DFT results

| compound | case | theory | mean nearest-neighbour (NN) spacing [Å] | thickness between the outermost atoms [Å] | distance from a substituent to the closest unsubstituted atom of the slab [Å] |
|---|---|---|---|---|---|
| Ir1 Pt1 | film with its surfaces parallel to the (001) planes, ~8 Å thick, outermost Ir replaced by Co | GGA-PBEsol | 2.598 | 5.631 | 2.571 |